When CoK3Cl5 (I4/mcm) is calculated with r2SCAN+U+rVV10, the hole eff. mass (ab plane) is 7.1 m0 and the hole effective mass along the c axis is 11 m0.